First-principles data

Calculations on C4H8BF4LiO [P2_1/c, No. 14] with r2SCAN+rVV10 yield an energy above hull of 101 meV/atom, a cohesive energy of 4.54 eV/atom and a density of 1.62 g/cm³. Calculations on MgPt4Zn2Ge [P4/mmm, No. 123] with r2SCAN meta-GGA yield a mean Bader charge (Mg) of 1.65 e, a mean Bader charge (Pt) of -0.87 e, a mean Bader charge (Zn) of 0.60 e and a mean Bader charge (Ge) of 0.63 e.